Computed values

crystal, method, remark, BDE(0 K) [eV]
cleavage of the IrO2–O bond in gas-phase IrO3, ωB97M-V//ωB97X-D3(BJ), not checked against measurements, 4.10